{"formula": "interstitial Pd impurity in hydrogenated silicon carbonitride dielectric (amorphous SiCN:H, [H] = 39 at.%)", "case": "charge state q = +2, lowest-energy site per supercell, averaged over supercells", "xc": "r²SCAN", "remark": "this method missed its lab check; the glass is a bond-switching model", "distance from Pd to its nearest neighbor [angstrom]": 1.70}